| crystal | symmetry | system | theory | remark | electron band mass [m₀] | experiment |
|---|---|---|---|---|---|---|
| ordered Sc0.75In0.25N | Cmmm | (001) biaxial strain, ε = -1.2% | GGA-PBEsol | - | 0.28 | - |
| Ge2Sc2Se5 | P-3m1 | - | LDA | - | 0.22 | - |
| ordered Ba0.5Sr0.5ZrO3 | Amm2 | (001) biaxial strain, ε = +3.6% | GGA-PBEsol | doubtful: the cell may not be fully relaxed | 0.50 | - |
| Bi2Se3 | Pnma | (100) biaxial strain, ε = +1% | PBE+D3(BJ) | - | 0.42 | unstrained Bi2Se3 (trigonal, R-3m): electron mass = 0.15 m_e (density-of-states) |
| TiSi2O6 | C222 | biaxially strained by +2.4% in the (100) plane, cell otherwise fixed | LDA | - | 2.57 | - |
| Al2O3 | R-3 | under uniaxial strain of +2% in the [0001] direction | PBE+D3(BJ) | - | 0.39 | - |
| ordered In0.4Ga0.4Al0.2P | C2 | C2 ordering | r²SCAN | doubtful | 0.21 | - |
| In3P2As | Pmm2 | - | mBJ | - | 0.09 | - |
| GaInO3 | R3c | under uniaxial strain of +4.5% in the [0001] direction | PBE+D3 | - | 0.17 | - |
| GaLuO3 | C2/m | - | WC | - | 0.33 | - |
| Hf3CaBa2O9 | Amm2 | under uniaxial strain of -2.4% in the [100] direction | GGA-PBE | - | 0.60 | - |
| HgMg2O3 | P-3m1 | - | mBJ | - | 0.40 | - |
| AlInO3 | Cm | - | r²SCAN | - | 0.29 | - |
| ZrSi3C4 | P3m1 | - | r²SCAN | - | 1.18 | - |
| h-BN | P63/mmc | -3% uniaxial strain along [11-20], other dimensions held | rev-vdW-DF2 | - | 0.53 | - |
| Al3P2As | P3m1 | - | PBE+D3 | - | 0.33 | - |